DFT results

Hf2SnGeO8 in Immm, -1.6% equibiaxial strain in (001) / HSE06 / computed minimum direct band gap 3.752 eV